Calculated properties

C14H8Cl2N4 (No. 14); r2SCAN+rVV10; nearest neighbours (C–H) 1.08 Å; nearest neighbours (N–N) 1.31 Å; nearest neighbours (C–N) 1.34 Å; nearest neighbours (C–C) 1.38 Å; nearest neighbours (C–Cl) 1.74 Å
K5CoO2Te (No. 123); r2SCAN+rVV10; nearest neighbours (Co–O) 1.74 Å; nearest neighbours (K–O) 2.67 Å; nearest neighbours (K–Te) 3.60 Å
Mg2Rh intermetallic (No. 189); DFT (r2SCAN); nearest neighbours (Mg–Rh) 2.61 Å
YPt5As (P4/mmm); DFT (r2SCAN); nearest neighbours (Pt–As) 2.54 Å; nearest neighbours (Y–Pt) 2.88 Å
Rb2MoBr6 (Fm-3m); r2SCAN+U+rVV10; nearest neighbours (Mo–Br) 2.55 Å; nearest neighbours (Rb–Br) 3.70 Å
C40H34N4 (No. 2); r2SCAN+rVV10; nearest neighbours (H–N) 1.01 Å; nearest neighbours (C–H) 1.08 Å; nearest neighbours (C–C) 1.33 Å; nearest neighbours (C–N) 1.37 Å
Na2Ba2B10O17(OH)2 (No. 5); DFT (r2SCAN); nearest neighbours (H–O) 0.99 Å; nearest neighbours (B–O) 1.35 Å; nearest neighbours (Na–O) 2.37 Å; nearest neighbours (Ba–O) 2.71 Å
C10H20Br2GeS4 (No. 13); r2SCAN+rVV10; nearest neighbours (C–H) 1.09 Å; nearest neighbours (C–S) 1.81 Å; nearest neighbours (Ge–Br) 2.48 Å